At the transition-state theory on RPBE//r²SCAN+rVV10 level, the reaction BH2* → BH* + H* (decomposition of an adsorbed fragment; the group's H moves to a surface Si atom that is three or more bonds from its site, and its B atom bonds to a surface Si atom that is two bonds from its site) at the two atoms of one dimer (Si-BH2 and Si-H) on otherwise clean Si(001)-2×1 (2.36 nm² cell) (remark: r2SCAN+rVV10 missed its lab check on barriers; a bare dimer is flat rather than buckled in some state; a spin crossing wasn't calculated; a structure isn't fully relaxed; its electronic state is in doubt; the surface rearranged as it relaxed) shows a log10 of the rate constant of crossing the barrier in s⁻¹ (400 °C) of 0.4, a log10 of the rate constant of crossing the barrier in s⁻¹ (600 °C) of 3.4, a log10 of the rate constant of crossing the barrier in s⁻¹ (800 °C) of 5.3 and a log10 of the rate constant of crossing the barrier in s⁻¹ (1000 °C) of 6.6.
At the transition-state theory on HSE06-D3(BJ)//r²SCAN+rVV10 with a ωB97M-V cluster correction level, the reaction O-H* + SiH2(NEt2)2 → O-SiH(NEt2)2* + H2 (first ligand exchange) on low-cristobalite SiO2(101) carrying 4.9 single (Q³) SiOH groups per 100 Å² (cell area 1.63 nm²) (remark: r2SCAN+rVV10 missed its lab check on barriers) shows a log10 of the rate constant of crossing the barrier in s⁻¹ (from the adsorbed state, 100 °C) of -7.5, a log10 of the rate constant of crossing the barrier in s⁻¹ (from the adsorbed state, 200 °C) of -3.4, a log10 of the rate constant of crossing the barrier in s⁻¹ (from the adsorbed state, 300 °C) of -0.7 and a log10 of the rate constant of crossing the barrier in s⁻¹ (from the adsorbed state, 400 °C) of 1.2.
According to transition-state theory on r²SCAN+rVV10, the reaction SiH2* → SiH* + H* (decomposition of an adsorbed fragment; the group's H moves to a surface Si atom that is two bonds from its site) bridging the two atoms of one dimer (Ge and Ge) on otherwise bare Si(001)-(2×1) (2.36 nm² supercell) (remark: this method missed its lab check on barriers; the path was followed in a higher electronic state) has a log10 of the rate constant of crossing the barrier in s⁻¹ (400 °C) of 5.5, a log10 of the rate constant of crossing the barrier in s⁻¹ (600 °C) of 7.2, a log10 of the rate constant of crossing the barrier in s⁻¹ (800 °C) of 8.3 and a log10 of the rate constant of crossing the barrier in s⁻¹ (1000 °C) of 9.0.